Compound & Space group & Method & Density of states within about 0.4 eV of the Fermi energy [states/eV per atom] & Hill-averaged shear modulus G_H [GPa] & Young's modulus (Voigt–Reuss–Hill average) [GPa] & Elastic stiffness c11 [GPa] & Elastic stiffness c12 [GPa] & Elastic stiffness c13 [GPa] \\
\hline
AlWTa₂ & No. 123 & GGA-PBEsol & 0.589 & 92.58 & 241.9 & 291.0 & 180.6 & 153.5 \\